r2SCAN gives hexagonal barium dichloride in P-62m an ε∞ of 3.08, a lowest zone-centre optical mode frequency of 42 cm^-1, a frequency of the highest optical mode at the Γ point (LO–TO splitting included) of 224 cm^-1 and an average frequency ω_avg of the polar lattice vibrations of 79 cm^-1.

r2SCAN predicts that orthorhombic perovskite barium cerium oxide in Pnma has an ε∞ of 4.93, a lowest zone-centre optical mode frequency of 56 cm^-1, a frequency of the highest optical mode at the Γ point (LO–TO splitting included) of 672 cm^-1 and an average frequency ω_avg of the polar lattice vibrations of 149 cm^-1.

r2SCAN gives tetragonal niobium(V) chloride in I4/m an ε∞ of 4.34.

r2SCAN predicts that monoclinic V2RhAlO8 in Cm has an ε∞ of 7.58, a lowest zone-centre optical mode frequency of 90 cm^-1, a frequency of the softest polar mode of 114 cm^-1 and a Δn(0) of 5.18.

r2SCAN gives orthorhombic HfNaRbF6 in Pna21 an ε∞ of 1.96, a lowest zone-centre optical mode frequency of 36 cm^-1 and a frequency of the highest optical mode at the Γ point (LO–TO splitting included) of 593 cm^-1.

r2SCAN predicts that tetragonal niobium dioxide fluoride in P4/mmm has an ε∞ of 4.94.

r2SCAN predicts that monoclinic FeSbSe in P21/c has an ε∞ of 23.68, a lowest optical phonon frequency of 98 cm^-1, a frequency of the highest optical mode at the Γ point (LO–TO splitting included) of 348 cm^-1, a largest principal refractive index of 4.92 and an average Born effective charge of Sb of 3.58 e.

HSE06 gives orthorhombic WNbCsO6 in Imma an ε∞ of 4.75, a lowest zone-centre optical mode frequency of -194 cm^-1 and a frequency of the highest optical mode at the Γ point (LO–TO splitting included) of 971 cm^-1.